DFT results

formula, symmetry, system, method, remark, result
FeB-type TiSi, Pnma, "neutral Si vacancy, 32-atom cell", DFT (PBE), -, mean radial displacement of the defect's first coordination shell (positive outward) -0.022 Å; largest host-atom relaxation distance 0.131 Å
La2Pd5Au5, P-3m1, "neutral La vacancy, 36-atom cell", DFT (PBE), -, mean radial displacement of the defect's first coordination shell (positive outward) -0.037 Å; largest host-atom relaxation distance 0.595 Å
Ta3B4, Immm, "neutral missing B atom (3-fold site), 35 atoms/cell", DFT (r2SCAN), -, mean radial displacement of the defect's first coordination shell (positive outward) 0.009 Å; largest host-atom relaxation distance 0.035 Å
Zr2Pt3S3Se7, P3m1, "neutral missing Zr atom (next to 6 Se), 45 atoms/cell", r2SCAN+D3(BJ), -, mean radial displacement of the defect's first coordination shell (positive outward) -0.049 Å; largest host-atom relaxation distance 0.217 Å
Ga2Al3AsSb4, Cm, "neutral missing Al atom (site 1 of 3), 30 atoms/cell", DFT (PBEsol), -, mean radial displacement of the defect's first coordination shell (positive outward) -0.388 Å; largest host-atom relaxation distance 0.415 Å
Ta3WMo2, Amm2, "neutral antisite Ta on the Mo sublattice (14-fold site), 36 atoms/cell", DFT (r2SCAN), doubtful: the result may have an error that comes from the set-up or the analysis, mean radial displacement of the defect's first coordination shell (positive outward) 0.014 Å
Cu3Se2, Cm, "neutral missing Cu atom (8-fold site), 30 atoms/cell", DFT (r2SCAN), -, mean radial displacement of the defect's first coordination shell (positive outward) 0.004 Å; largest host-atom relaxation distance 0.128 Å
HfSnO4, Cmmm, "neutral Hf-on-Sn antisite, under +1.6% of biaxial strain in the (100) plane ({110} on the underlying tetragonal axes), 24-atom cell", DFT (PBE), -, mean radial displacement of the defect's first coordination shell (positive outward) -0.005 Å; largest host-atom relaxation distance 0.010 Å
YScGaN3, P3m1, "neutral antisite Y on the Ga sublattice, 24 atoms/cell", DFT (PBE), -, mean radial displacement of the defect's first coordination shell (positive outward) 0.083 Å; largest host-atom relaxation distance 0.099 Å
HfVO4, Pmn21, "neutral missing O atom (next to 1 V), 24 atoms/cell", DFT (r2SCAN), doubtful: a label or description may not fit the structure that was computed, mean radial displacement of the defect's first coordination shell (positive outward) 0.215 Å; largest host-atom relaxation distance 0.216 Å
Sr2AsF, P4/mmm, "neutral missing As atom, -3% biaxial strain in the (001) plane of the ordered structure, 32-atom supercell", DFT (PBEsol), -, mean radial displacement of the defect's first coordination shell (positive outward) 0.070 Å; largest host-atom relaxation distance 0.071 Å
YSi2, P6/mmm, "neutral Si vacancy, 24-atom cell", DFT (PBEsol), -, mean radial displacement of the defect's first coordination shell (positive outward) -0.172 Å; largest host-atom relaxation distance 0.172 Å
MoSi3C4, Cm, "neutral antisite C on the Si sublattice (site 5 of 6), 32 atoms/cell", DFT (PBE), -, mean radial displacement of the defect's first coordination shell (positive outward) -0.196 Å; largest host-atom relaxation distance 0.276 Å
Ta2O2F3, C2/c, "neutral missing F atom (site 1 of 2), 28 atoms/cell", DFT (PBE), -, mean radial displacement of the defect's first coordination shell (positive outward) 0.021 Å; largest host-atom relaxation distance 0.076 Å
Si2CO6, C2, "neutral missing Si atom, 36 atoms/cell", DFT (PBEsol), -, mean radial displacement of the defect's first coordination shell (positive outward) -0.126 Å; largest host-atom relaxation distance 0.350 Å
MnZnS2, Cm, "neutral Zn vacancy, 32-atom cell", DFT (PBE), -, mean radial displacement of the defect's first coordination shell (positive outward) 0.036 Å; largest host-atom relaxation distance 0.121 Å
AlGa3N4, P3m1, "neutral Al vacancy, 32-atom cell", DFT (r2SCAN), -, mean radial displacement of the defect's first coordination shell (positive outward) 0.236 Å; largest host-atom relaxation distance 0.259 Å
InGa3Se3S, P3m1, "neutral antisite Se on the S sublattice, 32 atoms/cell", PBE+D3(BJ), -, mean radial displacement of the defect's first coordination shell (positive outward) 0.048 Å; largest host-atom relaxation distance 0.049 Å
TaC, I4/mmm, "neutral missing Ta atom, 32-atom simulation cell, -1.6% equibiaxial strain parallel to (001)", DFT (PBE), -, mean radial displacement of the defect's first coordination shell (positive outward) 0.005 Å; largest host-atom relaxation distance 0.067 Å
WMoSi4, Cmmm, "neutral missing Si atom (next to 3 Mo, 5 Si and 2 W), 48 atoms/cell", DFT-LDA, -, mean radial displacement of the defect's first coordination shell (positive outward) -0.036 Å; largest host-atom relaxation distance 0.138 Å
TaMoS4, P-6m2, "neutral missing Mo atom, 24-atom simulation cell, +1% equibiaxial strain parallel to (0001)", PBE+D3(BJ), -, mean radial displacement of the defect's first coordination shell (positive outward) 0.055 Å; largest host-atom relaxation distance 0.070 Å
W2Se3Te, P3m1, "neutral Se-on-Te antisite, 24-atom cell", rev-vdW-DF2, -, mean radial displacement of the defect's first coordination shell (positive outward) -0.033 Å; largest host-atom relaxation distance 0.033 Å
Pt6GaSn, P4/mmm, "neutral missing Pt atom (next to 8 Pt and 4 Sn), 32 atoms/cell", DFT (PBE), -, mean radial displacement of the defect's first coordination shell (positive outward) -0.050 Å; largest host-atom relaxation distance 0.119 Å
PtBi2, I4/mmm, "neutral missing Bi atom, 27 atoms/cell", DFT (PBEsol), -, mean radial displacement of the defect's first coordination shell (positive outward) 0.196 Å; largest host-atom relaxation distance 0.457 Å
GeSi5C5Sn, Cm, "neutral missing Si atom (site 5 of 5), 36 atoms/cell", DFT (PBEsol), -, mean radial displacement of the defect's first coordination shell (positive outward) 0.026 Å; largest host-atom relaxation distance 1.791 Å
W3Ag, P2/m, "neutral antisite Ag on the W sublattice (site 2 of 2), 24 atoms/cell", DFT (PBE), -, mean radial displacement of the defect's first coordination shell (positive outward) 0.027 Å; largest host-atom relaxation distance 0.115 Å
TaNb5C2N4, P1, "neutral missing Nb atom (site 3 of 5), 24 atoms/cell", DFT (PBEsol), -, mean radial displacement of the defect's first coordination shell (positive outward) 0.079 Å; largest host-atom relaxation distance 0.122 Å
Ba2PbSnO6, C2/m, "neutral missing O atom (4-fold site), 30 atoms/cell", DFT (PBE), -, mean radial displacement of the defect's first coordination shell (positive outward) 0.002 Å; largest host-atom relaxation distance 0.648 Å
TaWMoP3, Amm2, "neutral antisite W on the Mo sublattice, 30 atoms/cell", DFT (PBEsol), -, mean radial displacement of the defect's first coordination shell (positive outward) 0.002 Å; largest host-atom relaxation distance 0.004 Å
HfSnS2Se2, P3m1, "neutral antisite Sn on the Se sublattice (next to 3 Sn), 24 atoms/cell", PBE+D3(BJ), -, mean radial displacement of the defect's first coordination shell (positive outward) 0.103 Å; largest host-atom relaxation distance 0.664 Å
Heusler MnFe2Al, Fm-3m, "neutral Fe-on-Mn antisite, 32-atom cell", DFT (PBE), -, mean radial displacement of the defect's first coordination shell (positive outward) -0.004 Å; largest host-atom relaxation distance 0.004 Å
BaMn2Sb2, I4/mmm, "neutral missing Ba atom, 25 atoms/cell", DFT (r2SCAN), -, mean radial displacement of the defect's first coordination shell (positive outward) 0.025 Å; largest host-atom relaxation distance 0.147 Å